Computed values

CrWO5 (No. 85), element: Cr
functional: PBEsol+U+V (U and V by linear response)
maximum atomic moment m_max within PBEsol+U+V: 1.48 Bohr magnetons